crystal	symmetry	functional	cell volume per atom [Å³ per atom]
Mn2PtAl	P4/mmm	r2SCAN	14.4